DFT results

According to DFT-HSE06, Nb11Ta (Cmmm) has a theoretical band gap of 0.00 eV.
According to DFT-PBEsol, Sr2UCu2S5 (C2/m) (strained +3% in shear between [001] and [010]) has a theoretical band gap of 0.00 eV.
At the DFT-PBEsol level, BaWO3 (Pm-3m) shows a theoretical band gap of 0.00 eV.
At the DFT (LDA) level, CF5NS2 (P-1) (biaxial ε_∥ = +1%, (100) plane) shows a theoretical band gap of 3.32 eV.
According to BEEF-vdW, Ta2Al3 (C2/m) has a theoretical band gap of 0.00 eV.
According to evGW@r2SCAN, GeTe2 (P41212) has a theoretical band gap of 1.29 eV. As measured, GeTe2 (phase not stated) has an optical gap of 0.82 eV (film, annealed at 100 °C, partly crystallised, Tauc plot).
According to M06-SX, Ga4N2AsSb (Pmm2) has a theoretical band gap of 0.00 eV.
At the DFT-HSE06 level, ordered LiBa0.5Sr0.25Ca0.25P (C2/m) (-0.75% strain applied along the [100] axis) shows a theoretical band gap of 1.53 eV.